{"formula": "amorphous SiO2 slab with 4.1 Si-bound CH3 groups per nm² of surface", "case": "etch step (*O)2Si(CH3)2 + HF(g) + NH3(g) → (*O)SiF(CH3)2 + *OH + NH3(g) (HF breaking the Si-O back bond, with NH3 as the proton's relay), fourfold-coordinated Si, initially 1.64/1.65 Å from its O neighbors and 1.84/1.85 Å from its C neighbors, 1.64 Å bond dissociates, 1.45 nm² simulation cell", "xc": "transition-state theory on RPBE//r²SCAN+rVV10", "remark": "r2SCAN+rVV10 missed its lab check on barriers; may include the release of crowding strain; one patch of a glass that a learned potential made; one site of one small amorphous model", "log10(k/s⁻¹) for barrier crossing from the adsorbed state at 25 °C": -10.6, "log10(k/s⁻¹) for barrier crossing from the adsorbed state at 250 °C": -1.4, "log10(k/s⁻¹) for barrier crossing from the adsorbed state at 600 °C": 3.4}